## Sr2HfSnO6 (Fm-3m)
MACE-MPA-0+D3(BJ) (machine-learned potential) results
E_f: -3.06 eV/atom

## Ti4Co7Al6 (Im-3m, No. 229)
PBEsol results
E_f: -0.37 eV/atom